double perovskite Ba2LuTaO6
functional: r2SCAN, of the electrons alone, at long wavelengths
refraction index: 2.080
n_max − n_min: 0.000